ZnAl2GeO6 [P-3m1, no. 164] was studied in SevenNet-l3i5+D3(BJ) (machine-learned potential), where its bulk modulus K equals 91 GPa.

KPtH3 [P63/mmc] (on the lattice of KPdH3) was studied in PBEsol, where its bulk modulus K equals 35 GPa.

FePt3Pd8 [P2/m, no. 10] was studied in EAM (force field), where its bulk modulus K equals 239 GPa.

Within SevenNet-0 (machine-learned potential), LiRuO3 [P21/m, no. 11] is found to have a bulk modulus K of 66 GPa.

Mn3Fe2Ni2 [R3m] was studied in MEAM (force field), where its bulk modulus K equals 160 GPa.

Within PBEsol, Cr5Ru3 [Cmmm, no. 65] (cell parameters taken from Cr5Fe3) is found to have a bulk modulus K of 465 GPa.

TiReCo4 [F-43m, no. 216] was studied in MACE-MPA-0 (machine-learned potential), where its bulk modulus K equals 218 GPa.

Within PET-OMat-S (machine-learned potential), MgGeS2 [P4/mmm] is found to have a bulk modulus K of 68 GPa.

CdIn2Se4 [P-42m, no. 111] (cell parameters taken from MgIn2Se4) was studied in PET-OMat-S (machine-learned potential), where its bulk modulus K equals 32 GPa.

Within SevenNet-l3i5 (machine-learned potential), CdCoF5 [Immm, no. 71] is found to have a bulk modulus K of 61 GPa.

CsKMgPb [Ama2, no. 40] was studied in PET-OMAD-S (machine-learned potential), where its bulk modulus K equals 11 GPa.

Ru2Pt2PdMn2Ni [C2/m, no. 12] was studied in PET-OMat-S (machine-learned potential), where its bulk modulus K equals 192 GPa.

Na2SnF6 [P-31m, no. 162] was studied in PBEsol, where its bulk modulus K equals 44 GPa.

Zr2NbCo2 [Immm, no. 71] was studied in HSE06, where its bulk modulus K equals 164 GPa.

Fe2Pd5 [C2/c, no. 15] was studied in MACE-MPA-0 (machine-learned potential), where its bulk modulus K equals 157 GPa.

Ta2IrCo3Ni2 [Cmmm, no. 65] was studied in MACE-MPA-0 (machine-learned potential), where its bulk modulus K equals 266 GPa.

Within PBEsol, RbLiZnS2 [I-4m2, no. 119] is found to have a bulk modulus K of 33 GPa.

Within PET-OMat-S+D3(BJ) (machine-learned potential), In4C2SSe [I-4] is found to have a bulk modulus K of 77 GPa.

Within r²SCAN, Sc2CuIn3 [P3m1] is found to have a bulk modulus K of 74 GPa.

Cr3VAl4 [P4/mmm, no. 123] was studied in PET-OMat-S (machine-learned potential), where its bulk modulus K equals 110 GPa.

Mn3VRh4 [Im-3m] was studied in PBEsol, where its bulk modulus K equals 211 GPa.

Fe13Ni [Amm2] was studied in PET-OMat-S (machine-learned potential), where its bulk modulus K equals 152 GPa.

Na3CaYSe4 [P-43m] was studied in PET-OMat-S (machine-learned potential), where its bulk modulus K equals 34 GPa.

Within PBEsol, B2NP [Pmn21, no. 31] is found to have a bulk modulus K of 228 GPa.